Calculated properties

With DFT (r2SCAN), we obtain for Co2TmSi2 (space group I4/mmm, no. 139) a formation enthalpy of -0.8 eV per atom. With DFT (r2SCAN), we obtain for Mn2NdSr3O8 (space group Amm2, no. 38) a formation enthalpy of -2.9 eV per atom. With DFT (r2SCAN), we obtain for half-Heusler BiNiTb a formation enthalpy of -0.8 eV per atom. Calculations on SnHfSrBaO6 (space group F-43m, no. 216) with r2SCAN+rVV10 yield a formation enthalpy of -3.1 eV per atom.